{"compound": "HfZr2Sn3N8", "space_group": "#12", "method": "PET-OMat-S (machine-learned potential)", "ΔE_f [eV atom⁻¹]": -0.7}
{"compound": "Ge2N2O", "space_group": "#36", "method": "DFT-LDA", "ΔE_f [eV atom⁻¹]": -0.9}